DFT results

hybrid DFT (HSE06) run on ZnTe (F-43m), Br migration by the interstitial mechanism, zinc-blende, charge +1 (remark: The final single points moved r2SCAN's barrier by -0.15 eV, so it depends on the k-points, or on which electronic state a run finds) finished: energy barrier for three-dimensional migration = 0.55 eV
r²SCAN with HSE06 band edges run on zirconium tungsten phosphate (Zr2WO4(PO4)2) (Pbcn), H_i defect, at the defect's most favorable μ limit finished: energy of defect formation with the Fermi level at the gap centre = 0.41 eV
hybrid DFT (HSE06) run on Cd2SnSiAs4 (I-4), C_As defect finished: (0/−) level relative to the valence band maximum = 0.02 eV, (0/−) level's depth below the conduction band minimum = 0.90 eV
DFT (r2SCAN) run on TiSnO4 (I41md), (100) surface, ending in O over TiSnO2, from the bulk band edges finished: electron affinity = 5.48 eV
r²SCAN with HSE06 band edges run on ordered Mg0.125Zn0.875Se (F-43m) finished: p-type limit of EF − EV = -0.29 eV, depth of the n-type pinning level below EC = -0.15 eV
DFT (r2SCAN) run on EuCuOSe(1 0 2) surface (P4/nmm), top layer CuO, then Se finished: work function φ = 4.56 eV
DFT (r2SCAN) run on Mn3V(PO4)6(0001) surface (R3), top layer Mn, then 3 O, 3 O, 3 P and 3 O finished: surface energy averaged over both terminations = 1.22 J m⁻², average isotropic surface stress (positive = tensile) = 0.0 N/m
DFT (r2SCAN) run on HfZr5C6 (C2/m) finished: E_form = -1.01 eV/atom
r²SCAN+U run on CoFeO(PO4) (Pnma), (100) surface, ending in O over Fe finished: calculated forbidden gap width at the crystal surface = 1.09 eV
r²SCAN with HSE06 band edges run on calcium scandate (CaSc2O4) (Fd-3m), Va_O defect, at the defect's most favorable μ limit (remark: further charges may be stable) finished: energy of defect formation with the Fermi level at the gap centre = -1.01 eV
hybrid DFT (HSE06) run on 4H-SiC (P63mc), As on Si's site next to Si on C's site (remark: As_Si–Si_C can rearrange into a lower defect) finished: net spin moment at charge -1 = 0 μB
r²SCAN with HSE06 band edges run on LiAlGe (F-43m), Al vacancy (remark: further charges may be stable) finished: ZPL energy for hole capture by the -2 charge state = 0.21 eV, reorganisation energy λ for hole capture by a centre of charge -2 = 0.09 eV